DFT results

crystal & space group & system & functional & remark & result \\
\hline
ordered Mg$_{0.5}$Hg$_{0.5}$O & R$\bar{3}$m, rhombohedral & - & an independent-particle absorption spectrum (r2SCAN, shifted to HSE06's gap) & - & calculated energy of the absorption threshold above the fundamental gap 0.70 eV; birefringence at 589 nm 0.388; RI at 589 nm 2.26 \\
Ti$_2$ErNaO$_6$ & Pmn2$_1$, orthorhombic & gap: HSE06, wavelength: 589, thickness: 500 & an independent-particle absorption spectrum (r2SCAN, shifted to HSE06's gap) & 4f levels left out & calculated energy of the absorption threshold above the fundamental gap 0.09 eV; RI at 589 nm 2.29; birefringence at 589 nm 0.073 \\
YTa7O19 & P-6c2 & - & an independent-particle absorption spectrum (r2SCAN, shifted to HSE06's gap) & - & calculated energy of the absorption threshold above the fundamental gap 0.11 eV; birefringence at 589 nm 0.070; RI at 589 nm 2.20 \\
InSe$_3$ & P1, triclinic & - & an independent-particle absorption spectrum (r2SCAN, shifted to r2SCAN+rVV10's gap) & - & calculated energy of the absorption threshold above the fundamental gap 0.26 eV \\